Calculated properties

Formula; Space group; System; Functional; Remark; Result
free-standing (101) slab of tetragonal (P42/nmc) ZrO₂ with 6 cation layers; -; orientation indexed to a 3.6 × 3.6 × 5.2 Å cell, each surface covered with 2 H₂O, 2 substitutional La at Zr sites with 1 vacant O site in each 45 Å² lateral cell, dopants in the middle of the slab; LDA on r²SCAN+rVV10 geometries; "not checked against measurements; sensitive to the arrangement of H"; magnitude of the change on doping in the vacuum-level step 0.20 eV
bare (111)-oriented iridium surface; -; "O atom (in Cl2MoO; bonded to Mo, and to Ir of the surface) of the adsorbed product of the step MoO2Cl2 → MoOCl2* + O*, areal coverage of 0.98 per square nanometer"; RPBE ΔSCF on r²SCAN+rVV10 geometries; "not checked against measurements; the product may have lower forms"; core-level O 1s binding-energy shift (relative to O bonded to Mo in gaseous MoO2Cl2, after adding the adsorbate-free surface's work function) -2.55 eV
tungstenite (WS₂); P6₃/mmc; C–C defect pair (CS–CS), 2H polytype, at the measured lattice, charge -2, D3h symmetry, local vibrational mode: the 2nd highest of 5, shared by the defect's C and C, 2-fold degenerate; HSE06 hybrid DFT; -; harmonic wavenumber 744 cm-1
bare (0001)-oriented ruthenium surface; -; "C atom (bonded to 3 H and C; one of 2 alike) of intact adsorbed HNEt2, areal coverage of 0.99 per square nanometer"; r²SCAN+rVV10; -; "shortest bond length C-H 1.09 Å; longest bond length C-H 1.10 Å; bond length C-C 1.51 Å; height above the adsorbate-free surface's top heavy atom 3.2 Å"
sphalerite-structure AlN:(Ga,Y) with 16.7 at.% Ga and 16.7 at.% Y relative to all cations; -; σ = 0, single SQS configuration, Al₃₂Ga₈Y₈N₄₈; r2SCAN meta-GGA; the same calculation in HSE06 missed its lab check; calculated band gap (counting any defect levels) 3.33 eV
β-Ga₂O₃; C2/m; Gd substituting for Ga (GdGa), Ga(oct) site, charge state 0, [defect] = 1 × 10²⁰ cm⁻³, directional average; PBEsol (partly with r²SCAN force constants) + T-matrix and Boltzmann transport; "the same calculation in r2SCAN missed its lab check; probably a little high, from the phonon mesh"; "reduction of the lattice thermal conductivity at 300 K 28 %; added thermal resistivity at 300 K 23 m K/kW"
hydroxylated rutile-phase SnO₂(110) with 4.7 on-top OH and 4.7 bridging OH per square nanometre; -; "C atom (in CH3In; bonded to 3 H and In) of the adsorbed product of the step O-H* + O-InMe2* → (O)2InMe* + CH4 (earlier: InMe3 binds at O-H and loses Me as CH4), areal coverage of 0.78 per square nanometer"; PBEsol ΔSCF on r²SCAN+rVV10 geometries; "its lab check passed, but had no case like this; the product may have lower forms"; core-level C 1s binding energy (from the vacuum level of the adsorbate-free surface, calibrated to one measured line) 289.38 eV
C-type Sc₂O₃; -; vacancy–Ti defect pair (VSc–TiSc), most stable configuration on the diffusion path; DFT (PBEsol); "a rival form or path lies close; not checked against measurements"; "lowest principal value of the elastic dipole (positive if it expands the crystal) (charge -2, Fermi level at the valence band top) -1.9 eV; middle principal value of the elastic dipole (positive if it expands the crystal) (charge -2, Fermi level at the valence band top) 1.1 eV; highest principal value of the elastic dipole (positive if it expands the crystal) (charge -2, Fermi level at the valence band top) 7.1 eV"
gaseous H2CN; -; name: methaniminyl radical; binary-encounter-Bethe (BEB) theory on G0W0 levels//ωB97X-D3(BJ); this method missed its lab check; peak total electron-impact ionization cross section 4.27 Å²
Ir in place of one Pd atom in the top plane of the Pd(111) surface; -; -; r²SCAN+rVV10 on rescaled rev-vdW-DF2 geometries; the same calculation in rev-vdW-DF2 missed its lab check on pure metals; "substitution energy (Ir taken from solid Ir, Pd returned to solid Pd) 0.86 eV; segregation energy (from the like site 4.5 Å deep, negative if this site is favored) 0.45 eV"
amorphous In-Zn mixed oxide with a molar In-to-Zn ratio of 2:1; -; "In atom (neighbours O at 2.11, 2.13, 2.14, 2.14 and 2.18 Å; nearest metal Zn at 3.14 Å; 4.79 Å from the defect) at an O vacancy holding one H (charge 0; as H on metal; the missing O was bonded to 2 In and 1 Zn; nearest metals In at 2.1 Å, In at 2.2 Å, Zn at 2.8 Å, In at 3.5 Å and Zn at 3.7 Å)"; r2SCAN meta-GGA; "not checked against measurements; a learned potential made the glass; it may ionize in a larger cell; this method's Ga and In couplings were 30 to 70% too small in two measured radicals; the isotropic part lacks core polarization; this form is never the stable one in HSE06"; "isotropic ¹¹⁵In hyperfine coupling 91.5 MHz; principal ¹¹⁵In hyperfine value (smallest in size) 90.8 MHz; principal ¹¹⁵In hyperfine value (middle in size) 91.2 MHz; principal ¹¹⁵In hyperfine value (largest in size) 92.6 MHz"
B_C–H complex near the interface between SiO₂ and the polar faces of 4H-SiC; -; distance from interface 1 3.8 Å, within 4H-SiC, (0001) Si-face in contact with SiO₂; r2SCAN meta-GGA; "one site in one model; not checked against measurements"; "binding energy (positive if bound) relative to a free H atom (charge 0 before and after) 2.61 eV; binding energy (positive if bound) relative to a free H atom (charge -1 before and after) 0.02 eV; binding energy (positive if bound) relative to a free H atom (Fermi level at the VBM of 4H-SiC) 2.61 eV; binding energy (positive if bound) relative to a free H atom (Fermi level at mid-gap of 4H-SiC) 1.70 eV"
gas-phase formation of WH₃(O)F and AlH₂F from WH₂(O)F₂ and AlH₃ via ligand exchange; -; -; ωB97X-D3(BJ); -; "reaction entropy at 298 K and 1 bar 13.0 J/(mol K); zero-point contribution to the reaction enthalpy 5.4 kJ/mol"
Hf–O bond cleavage in Hf(OH)₃-OHf(OH)₃ (a cluster model of HfO₂) by F⁻ in aqueous solution; -; microsolvated by 6 extra waters, 1 mol/L etchant, metal binds the entering ligand first; ωB97M-V/SMD//B3LYP-D4; "this method missed its lab check; the change with temperature is unreliable; the metal has fewer neighbors than in many solids, so may react far more easily than its film; the metal may hold too few waters; ωB97M-V's barriers on metals are below measured ones; forms with a further bridge, which can be much lower, were left out"; "Gibbs energy barrier at 80 °C (largest rise from the reactants or any minimum reached first) 48.8 kJ/mol; log10 of the Eyring rate per bond in s⁻¹ (80 °C, 1 mol/L of etchant) 5.6"
amorphous multicomponent oxide with In, Ga and Zn cations in a mole ratio of 2:1:3; -; In atom (bonded to 5 O at 2.03 to 2.23 Å), defect-free, melt-quenched sample 6; r2SCAN meta-GGA; "such values missed their lab check, which had only other elements; a learned potential made the glass"; "quadrupole coupling C_Q of ¹¹⁵In -168 MHz; field-gradient asymmetry η 0.55"
trigonal Ni-Al compound Ni₂Al₃; P-3m1; vacancy-mediated vanadium diffusion, Al-substitutional, in a pair with V_Al, rich limits at Δμi = 0 or zero vacancy formation energy, whichever is reached first, without other compounds; optB86b-vdW on r²SCAN geometries; "the same calculation in r2SCAN missed its lab check; an upper bound; diffusion in real samples may be far faster"; "activation energy of diffusion with equilibrium vacancies (Ni-rich) 2.53 eV; activation energy of diffusion with equilibrium vacancies (Al-rich) 3.56 eV"
hexagonal Ta₂AlC (tantalum aluminum carbide); P6₃/mmc; vacancy-mediated Au diffusion, occupying the Al lattice site, associated with a missing Al atom; optB86b-vdW on r²SCAN geometries; "not checked against measurements; activation energies built on it missed their lab check"; "migration barrier (within the (001) plane) 0.62 eV; top of the highest hop in which the guest moves (above the lowest guest-vacancy pair) 0.47 eV"
the reaction TiF4* → TiF3* + F* on Al-terminated Al3Ti(110) precovered with 17.1 H per nm²; -; 1.4 nm² cell; optB88-vdW//rev-vdW-DF2; "the same calculation in rev-vdW-DF2 missed its lab check on clean surfaces' barriers; the layer rearranges into a higher form than its reference, and a lower one may exist; the search may have missed a lower arrangement of the layer; it binds differently on the clean surface"; energy of the transition state less that on the clean surface, both relative to the gas 0.75 eV
trigonal Ta₂C (tantalum carbide); P-3m1; O bound to the Ta vacancy; r2SCAN meta-GGA; not checked against measurements; "log10 of the vacancies per host atom needed to trap half of the O (100 °C) -20.6; log10 of the vacancies per host atom needed to trap half of the O (400 °C) -11.8; log10 of the vacancies per host atom needed to trap half of the O (800 °C) -7.7"
single Ni adatom at a square-microfacet (A-type) step on the Ti(0001) surface; -; -; DFT (PBEsol); -; "distance to the nearest Ti atom (at the step's foot) 2.35 Å; magnitude of its Hirshfeld spin moment (at the step's foot) 0.00 μB"
initially bare TiN(111), ending in Ti, then modified (N replaced by 3 Cl: 3.2 per nm²); -; recoil ejection of Cl from the surface, one trajectory with 5.047 eV imparted along the outward normal to the topmost atom, Cl, held to the surface by 3 Cl-Ti bonds, 0.93 nm² surface cell at 0 K; r²SCAN molecular dynamics; -; "gain in potential energy (at 10.07 fs) 0.68 eV; gain in potential energy (at 21.82 fs) 1.69 eV; gain in potential energy (at 35.43 fs) 2.50 eV; gain in potential energy (at 48.54 fs) 3.05 eV; gain in potential energy (at 65.38 fs) 3.49 eV; gain in potential energy (at 85.03 fs) 3.73 eV"
shorted metal-ferroelectric-metal structure of Pca2_1 Hf₀.₅Zr₀.₅O₂(001) with N-terminated WN(0001) as top and bottom electrodes; -; film thickness 8 cation planes, chemically ordered alloy, NiAs-structured WN strained in-plane to match the film, atomically sharp interfaces, single-domain state, P measured from cubic fluorite; PBEsol on r²SCAN+rVV10 geometries; "the same calculation in r2SCAN+rVV10 missed its lab check; the electrode is strained by up to 7.2%; the relaxation didn't fully converge; an electrode reconstructed; includes any change in the interface's bonding"; change in the electron barrier on polarization switching (pointing away from the electrode minus toward it) -1.81 eV
zinc-blende GaAs; F-43m; Si on As's site next to Si on As's site, charge -1, spin 1/2, about C2v symmetry, nucleus: As with 4 Ga at 2.45 to 2.46 Å, 8.05 Å from the atom with the most spin, mean of 2 alike; r²SCAN on HSE06 geometries; "probably depends on the cell's size; the isotropic part lacks core polarization; in a test radical the isotropic part was over 25% off the all-electron value"; "isotropic ⁷⁵As hyperfine coupling a 5.53 MHz; axial ⁷⁵As hyperfine coupling b (A∥ = a + 2b) 8.39 MHz"
GeS₂ with an amorphous structure; -; reaction Ge-S + HCl → Ge-Cl + H-S of one molecule with one Ge-S bond, 3 typical bonds, averaged; r²SCAN+rVV10; "this method missed its lab check on reaction energies; a learned potential made the glass"; reaction energy (from the free gas and the empty glass, negative if favourable) 0.02 eV